Computed values

formula  symmetry  theory  remark  formation enthalpy [eV per atom]
Hf2SrBaO6  Imm2  GGA-PBE  -  -3.31
Ag4Br3Cl  Pm-3m  r²SCAN  -  -0.57
GaIn4As2Sb3  Cm  PW91  doubtful: it includes the strain energy of another functional's geometry  -0.17
GeHf3Sn2N8  Pm  r²SCAN  doubtful: it includes the strain energy of another functional's geometry  -0.76